Computed values

Ir3SnV2 (space group P4/mmm, tetragonal) by DFT (LDA) => N(E) within ~0.2 eV of E_F 0.919 states/eV per atom
NiAs-type SnCu (space group P63/mmc), +2.4% biaxial strain in the (10-10) plane by optB88-vdW (remark: without LO-TO splitting) => ω_max(Γ) 164 1/cm
YRhF6 (space group R-3) by DFT (PBEsol) => VRH shear modulus G 18.48 GPa, Young's modulus (Voigt–Reuss–Hill average) 34.62 GPa, C11 31.51 GPa, C12 -16.79 GPa, C13 10.88 GPa
ordered Sb2S1.5Se0.5Te (space group R3m, rhombohedral) by PET-MAD-S 1.6+D3(BJ) (machine-learned potential) => lowest zone-center optical phonon frequency (negative if imaginary) 20.24 1/cm
Ni2Ti (space group Fd-3m, cubic), [001] axis strained by +1.6%, remaining dimensions unchanged by hybrid DFT (HSE06) => lowest zone-center optical phonon frequency (negative if imaginary) -77.03 1/cm
AsBiTe4Tl2 (space group P2/m, monoclinic) by DFT (r2SCAN) (remark: doubtful) => hole effective mass (harmonic mean over directions) 0.173 m_0
Ag2CV2 (space group R-3m, rhombohedral) by hybrid DFT (HSE06) => N(E) within ~0.2 eV of E_F 0.347 states/eV per atom, VRH shear modulus G 54.70 GPa, Young's modulus (Voigt–Reuss–Hill average) 143.3 GPa, C11 259.1 GPa, C12 78.30 GPa, C13 67.97 GPa
S5Te2Zn7 (space group R3m, rhombohedral) by DFT (r2SCAN) => electron effective mass 0.17 m_0
Hf2Pd3Ag (space group P4mm), -0.5% uniaxial strain along [001] by DFT (r2SCAN) => unit-cell parameter a 3.450 Å, c lattice constant 8.652 Å, crystal density 12.64 g/cm^3, ⟨d_NN⟩ 2.789 Å, shortest bond length from Hf to its first coordination sphere 2.747 Å, maximum first-shell bond length around hafnium 3.023 Å
CaAuO2 (space group C2/m) by MACE-MPA-0 (machine-learned potential) => lowest zone-center optical phonon frequency (negative if imaginary) 70.11 1/cm
AlB4N4P (space group R3m), +1.2% shear strain between [11-20] and [1-100] by HISS (remark: doubtful) => calculated energy gap 0.9 eV
Al2CaNi3 (space group P6/mmm, hexagonal) by DFT (r2SCAN) (remark: without LO-TO splitting) => ω_max(Γ) 390 1/cm
BrC2NO (space group P-1, triclinic), pressurized to 1.5 GPa by HSE06+D3 (remark: without LO-TO splitting) => ω_max(Γ) 2387 1/cm
LiO4ScZn2 (space group I-42m, tetragonal), fixed LiZn2AlO4 cell by hybrid DFT (HSE06) => calculated direct band gap 4.847 eV
HfZr2TiO8 (space group Pm), +3% biaxial strain in the (001) plane by hybrid DFT (HSE06) => calculated direct band gap 5.159 eV
AgIn2NiPd (space group P3m1, trigonal), pressurized to 12 GPa by DFT (PBEsol) => ρ_0 × λ (∥ c) 10.70 10⁻¹⁶ Ω m²
GaIrMgTi (space group F-43m, cubic), -1% uniaxial strain parallel to [111] by hybrid DFT (HSE06) => unit-cell parameter a 6.178 Å, crystal density 9.413 g/cm^3, ⟨d_NN⟩ 2.649 Å, shortest bond length from Ti to its first coordination sphere 2.643 Å, maximum first-shell bond length around titanium 2.686 Å, ⟨ε_⊥⟩ 0.208 %
ordered Sc0.5Ga0.5N (space group P4/nmm, tetragonal), fixed ScInN2 cell by hybrid DFT (HSE06) => calculated direct band gap 1.870 eV
AlRuTi (space group I4mm, tetragonal) by DFT (r2SCAN) => crystal density 6.631 g/cm^3, ⟨d_NN⟩ 2.611 Å, mean separation ⟨d⟩ between aluminum and its 14 closest neighbors 2.862 Å, mean separation ⟨d⟩ between titanium and its 14 closest neighbors 2.861 Å
ordered In0.5Ga2.5N2As (space group P1, triclinic) by DFT (r2SCAN) => volume 15 A^3/atom
Zr6C2B (space group P-31m) by DFT (PBEsol) => N(E) within ~0.2 eV of E_F 0.771 states/eV per atom, VRH shear modulus G 47.84 GPa, Young's modulus (Voigt–Reuss–Hill average) 125.6 GPa, C11 265.8 GPa, C12 68.39 GPa, C13 45.17 GPa
Hf2NiS4 (space group Cm, monoclinic) by MACE-MPA-0+D3(BJ) (machine-learned potential) => ΔE_f -1.5 eV/atom
ordered KI0.5Br1.5 (space group C2/m, monoclinic) by DFT (r2SCAN) => electron effective mass 1.01 m_0
BaNi2O7Si2 (space group I4/mmm, tetragonal) by r2SCAN+rVV10 (remark: not the ground state) => highest spin magnetic moment among all atomic sites 1.659 μB